Computed values

formula, space group, theory, result
PuKTeCl2, "Cmcm, orthorhombic", r²SCAN+rVV10, "ωp 0.37 eV; square root of the mean-square Fermi velocity 2.07 ×10⁵ m/s; ωp,min 0.02 eV; maximum plasma frequency 0.52 eV; resistivity–mean free path product along the best axis 559 ×10⁻¹⁶ Ω m²; spin polarisation of the current 100 %"
Sn5Se7, "C2/m, monoclinic", r²SCAN+rVV10, "ωp 1.41 eV; square root of the mean-square Fermi velocity 3.45 ×10⁵ m/s; electrical resistivity times electron MFP 94.8 ×10⁻¹⁶ Ω m²; ωp,min 0.73 eV; maximum plasma frequency 2.16 eV; resistivity–mean free path product along the best axis 44.9 ×10⁻¹⁶ Ω m²"
Y2In3, Fdd2, DFT-r2SCAN, "ωp 2.91 eV; square root of the mean-square Fermi velocity 3.53 ×10⁵ m/s; electrical resistivity times electron MFP 22.2 ×10⁻¹⁶ Ω m²; ωp,min 2.27 eV; maximum plasma frequency 3.21 eV; resistivity–mean free path product along the best axis 17.7 ×10⁻¹⁶ Ω m²"
Fe10HfY, "Pmmm, orthorhombic", DFT-r2SCAN, "ωp 3.88 eV; square root of the mean-square Fermi velocity 3.98 ×10⁵ m/s; electrical resistivity times electron MFP 15.5 ×10⁻¹⁶ Ω m²; ωp,min 3.44 eV; maximum plasma frequency 4.22 eV; resistivity–mean free path product along the best axis 12.8 ×10⁻¹⁶ Ω m²"